Crystal & Space group & Case & Method & ⁶⁹Ga quadrupolar coupling constant C_Q [MHz] & N↑ − N↓ in the atom's Voronoi cell [electrons] \\
\hline
wurtzite GaN & #186 & iron replacing gallium paired with calcium replacing gallium, charge 0, spin 2, about Cs symmetry, nucleus: Ga with 4 N at 1.94 to 1.98 Å, 3.17 Å from the atom with the most spin & PBEsol on HSE06 geometries & 9.89 & 0.013 \\